Relaxed structures from a DFT study of cleavage through a sheet of Ga on Si sites in the (111) plane of CoSi2 (Fm-3m); fluorite-type structure, 2.05 Ga per nm² or 1 per 4 primitive cells of the plane, neutral cell, cut between atomic planes 1.53 Å apart, with Si outermost on both sides

They can include metastable forms, forms that only their symmetry keeps from distorting, and reference structures, such as a clean host or a free molecule. Many lattices were held, and may come from another functional. Learned potentials proposed many of the starting structures, and made any amorphous part.

A slab (16 Co, 1 Ga and 31 Si atoms), relaxed in r2SCAN with the first 16 atoms held:
48
Lattice="7.5133 0 0 3.7567 6.5068 0 0 0 23.2" pbc="T T F"
Co 3.757 2.168 10.084
Co 7.514 2.168 10.084
Co 5.635 5.422 10.084
Co 9.392 5.422 10.084
Si 1.879 3.253 10.851
Si 5.635 3.253 10.851
Si 3.757 6.506 10.851
Si 7.514 6.506 10.851
Si 3.757 2.168 12.385
Si 7.514 2.168 12.385
Si 5.635 5.422 12.385
Si 9.392 5.422 12.385
Co 1.879 3.253 13.151
Co 5.635 3.253 13.151
Co 3.757 6.506 13.151
Co 7.514 6.506 13.151
Si 1.878 3.253 6.388
Si 5.635 3.253 6.388
Si 3.757 6.506 6.385
Si 7.514 6.506 6.388
Co 1.879 1.084 7.032
Co 5.635 1.084 7.032
Co 3.757 4.337 7.032
Co 7.514 4.337 7.039
Si 3.757 2.168 7.784
Si 7.514 2.166 7.784
Si 5.634 5.422 7.784
Si 9.393 5.422 7.784
Si 1.878 1.083 9.324
Si 5.636 1.083 9.324
Si 3.757 4.338 9.324
Si 7.514 4.337 9.33
Si 1.883 1.086 13.902
Si 5.631 1.086 13.902
Si 3.757 4.332 13.902
Si 7.514 4.337 13.896
Si 3.757 6.506 15.444
Si 5.636 3.253 15.459
Si 9.391 3.253 15.459
Si 7.514 6.505 15.459
Co 1.846 1.065 16.189
Co 5.668 1.065 16.189
Co 7.514 4.337 16.179
Co 3.757 4.375 16.189
Si 7.514 2.189 16.836
Si 5.653 5.411 16.836
Si 9.374 5.411 16.836
Ga 3.757 2.168 17.046

A periodic cell of the crystal with a sheet of the guest (Co16GaSi31), relaxed in r2SCAN with its height free:
{"group": "R3m", "cell": {"a": 7.513, "c": 36.847}, "sites": [["Co", "3a", 0, 0, 0.0414], ["Co", "3a", 0, 0, 0.2899], ["Co", "3a", 0, 0, 0.5418], ["Co", "3a", 0, 0, 0.792], ["Co", "9b", 0.0002, 0.5001, 0.5415], ["Co", "9b", 0.0002, 0.5001, 0.7918], ["Co", "9b", 0.1669, 0.3338, 0.6248], ["Co", "9b", 0.1705, 0.341, 0.3756], ["Ga", "3a", 0, 0, 0.3541], ["Si", "3a", 0, 0, 0.1042], ["Si", "3a", 0, 0, 0.2284], ["Si", "3a", 0, 0, 0.4792], ["Si", "3a", 0, 0, 0.6043], ["Si", "3a", 0, 0, 0.7298], ["Si", "3a", 0, 0, 0.8544], ["Si", "3a", 0, 0, 0.9789], ["Si", "9b", 0.0001, 0.5, 0.4791], ["Si", "9b", 0.0001, 0.5001, 0.1046], ["Si", "9b", 0.0007, 0.5003, 0.6041], ["Si", "9b", 0.002, 0.501, 0.7293], ["Si", "9b", 0.1668, 0.3336, 0.5623], ["Si", "9b", 0.1668, 0.3337, 0.1877], ["Si", "9b", 0.167, 0.3341, 0.6875], ["Si", "9b", 0.1675, 0.335, 0.3121]]}
